gaseous Pt(NH2)4F2; ωB97X-D3(BJ) (remark: spin-contaminated); dipole moment μ 3.27 D
B2H6 on hydroxylated w-ZnO(0001) with 5.6 bridge-bonded OH per nm², coverage 0.92 per nm², reacted: 1 of its B on 1 O, 1 of its H on 1 Zn, rearranged, and in the adsorbate 1 B-H bond opened, and in the surface 4 Zn-O bonds opened; rev-vdW-DF2//r2SCAN+rVV10 (remark: not checked against measurements; the slab has an unscreened polarization field; other products may be lower); reactive adsorption energy from the gas (negative if exothermic) -1.48 eV
substitutional Mo (for Al) at the NiAl(110)‖Ta(110) coincidence interface with bcc Ta, area per solute 0.70 nm², surface cell ratio 2:3, relative rotation 0°, residual Ta strain 0.1% / 0.1%; DFT (PBEsol) (remark: the same calculation in r2SCAN missed its lab check; an idealized interface, with no sites tried inside the Ta; the conductor would break within itself first); Rice-Wang strengthening energy per solute atom (positive = strengthening, negative = embrittling), solute remaining on the NiAl surface 0.37 eV
AlTiN2 (I41/amd, tetragonal), interstitial iodine atom, host N forced off its site and replaced there by I, exposed to 1 bar I2 gas, compound formation suppressed; r2SCAN+rVV10 on rescaled r2SCAN geometries (remark: not checked against measurements; the small cell strains the interstitial, raising its energy); log₁₀ ceq (dissolved I atoms per host atom, T = 100 °C) -200.7; log₁₀ ceq (dissolved I atoms per host atom, T = 400 °C) -113.5; log₁₀ ceq (dissolved I atoms per host atom, T = 800 °C) -73.1
the product complex of the gas-phase ligand exchange Co(CH2CHCH2)(CO)3 + Al(C2H5)3 → Co(C2H5)(CO)3 + Al(CH2CHCH2)(C2H5)2, singlet; ωB97M-V//ωB97X-D3(BJ) (remark: not checked against measurements); enthalpy relative to the separated reactants at 298 K 21.9 kJ/mol
amorphous In-Ga mixed oxide with a molar In-to-Ga ratio of 1:5, O atom (bonded to 1 In and 2 Ga; 3.98 Å from the defect) at an O vacancy holding one H (charge -1; as H on metal; the missing O was bonded to 1 In and 2 Ga; nearest metals Ga at 1.3 Å, Ga at 2.0 Å, In at 2.2 Å, Ga at 3.5 Å and Ga at 3.6 Å); LAK on r2SCAN geometries (remark: such values missed their lab check; a learned potential made the glass; metals trap two of the electrons, and in HSE06 such forms are almost never as stable as charge +1); nuclear quadrupole coupling constant C_Q of ¹⁷O 4.84 MHz
N substituting for O near the a-Al2O3/a-InGa3Zn2O8 interface, depth in a-InGa3Zn2O8 = 2.5 Å, relative to interface 1; TASK (remark: one site in one model; a metastable level in HSE06; the glass itself may hold the carrier; includes a wider rearrangement of the stack; an unsure charge correction; the same calculation in HSE06 missed its lab check); E(+5/+4) − EV, with EV of amorphous InGa3Zn2O8 2.40 eV; E(+4/+3) − EV, with EV of amorphous InGa3Zn2O8 0.51 eV
CO2 adsorbed on hydroxylated β-Ga2O3(010) with 5.8 terminal OH and 5.8 bridging OH per nm², adsorbed as the whole molecule, 0.73 per square nanometre; r2SCAN+rVV10; minimum non-bonding separation of adsorbate O from surface Ga 2.80 Å; maximum change in C–O bond length upon adsorption 0.003 Å